Computed values

## RuCoNiAl3 (space group #156)
PET-OMat-S (machine-learned potential) results
ΔHf: -0.6 eV per atom

## ordered Mg0.5Cd0.5C6 (space group #191)
PET-OMAD-S (machine-learned potential) results
ΔHf: 0.1 eV per atom

## NaInGeF6 (space group #216)
GGA-PBEsol results
ΔHf: -2.4 eV per atom

## Ga4InN5 (space group R-3m)
GGA-PBEsol results
ΔHf: -0.1 eV per atom

## LiAlNbP3 (space group #40)
PET-MAD-S 1.6 (machine-learned potential) results
remark: doubtful: it relaxed to a cell whose proportions differ from the given one's by over 8%
ΔHf: -0.5 eV per atom

## Mo2NbCN2 (space group #6)
GGA-PBEsol results
ΔHf: -0.6 eV per atom

## ZnSnO2 (space group P4mm)
SevenNet-l3i5 (machine-learned potential) results
remark: doubtful: it includes the strain energy of another functional's geometry
ΔHf: -1.2 eV per atom

## Fe3Co (space group #44)
WC results
remark: doubtful
ΔHf: 0.1 eV per atom

## Ni2AuAg (space group #25)
SevenNet-0 (machine-learned potential) results
ΔHf: 0.2 eV per atom

## Ca2AgBiO4 (space group #26)
GGA-PBE results
ΔHf: -1.8 eV per atom

## NiAgCu2 (space group #99)
GGA-PBE results
ΔHf: 0.1 eV per atom

## Hf4TiGeSi2O16 (space group P-4m2)
GGA-PBE results
remark: doubtful: it includes the strain energy of another functional's geometry
ΔHf: -3.0 eV per atom

## ThPb (space group #166)
r2SCAN meta-GGA results
ΔHf: -0.3 eV per atom

## ordered LuSe0.75S0.25 (space group #221)
PET-OMat-S (machine-learned potential) results
ΔHf: -1.6 eV per atom

## Ti2PdPt (space group #25)
MACE-MPA-0 (machine-learned potential) results
ΔHf: -0.8 eV per atom

## YAuAs2 (space group #129)
GGA-PBEsol results
remark: doubtful: it includes the strain energy of another functional's geometry
ΔHf: -0.8 eV per atom

## CoCu2Pd3In6 (space group #10)
r2SCAN meta-GGA results
remark: doubtful: it includes the strain energy of another functional's geometry
ΔHf: -0.3 eV per atom

## ordered Hf0.5Ti0.5N (space group #123)
GGA-PBE results
remark: doubtful: it includes the strain energy of another functional's geometry
ΔHf: -1.7 eV per atom

## GaAl2Sb3 (space group #9)
GGA-PBE results
ΔHf: -0.2 eV per atom

## ordered W0.5Mo0.5N (space group #25)
PET-OMAD-S (machine-learned potential) results
ΔHf: -0.4 eV per atom

## V4In2O9 (space group C2/m)
PBE+U results
ΔHf: -2.2 eV per atom

## inverse perovskite Sc3AlC
SevenNet-l3i5 (machine-learned potential) results
ΔHf: -0.6 eV per atom

## Heusler VFe2Al
GGA-PBEsol results
ΔHf: -0.5 eV per atom

## MnCo3 (space group P63/mmc)
GGA-PBEsol results
remark: doubtful: the run may have ended in a false, metastable or unconverged electronic or spin state
ΔHf: 0.1 eV per atom

## IrAl3 (space group R-3m)
GGA-PBEsol results
ΔHf: -0.3 eV per atom

## CuMg (space group Pm-3m)
PET-OMat-S (machine-learned potential) results
ΔHf: -0.1 eV per atom

## Hg2Mg5S6Te (space group R3m)
GGA-PBEsol results
ΔHf: -1.0 eV per atom

## ordered Mg0.375Cd0.375Zn0.25S (space group #12)
PET-OMat-S (machine-learned potential) results
ΔHf: -0.8 eV per atom

## NaTlSb2S4 (space group C2/m)
PBE+D3 results
ΔHf: -0.6 eV per atom

## PdAg4Cd2Zn (space group #166)
MACE-MPA-0 (machine-learned potential) results
ΔHf: -0.1 eV per atom

## YCrO3 (space group R3c)
GGA-PBE results
ΔHf: -2.8 eV per atom

## FeCu3 (space group #123)
GGA-PBE results
remark: doubtful: it includes the strain energy of another functional's geometry
ΔHf: 0.2 eV per atom